Simulation summary

| compound | symmetry | theory | calculated Eg [eV] |
|---|---|---|---|
| orthorhombic FeP4O12 | Pnma | HSE06 | 2.69 |
| hexagonal barium rhodium nitride Ba3RhN3 | P6_3/m | HSE06 | 0.00 |
| monoclinic strontium aluminum germanide Sr2AlGe | P2_1/m | r2SCAN | 0.00 |
| BaLaCuCoO5 | P4mm | HSE06 | 2.43 |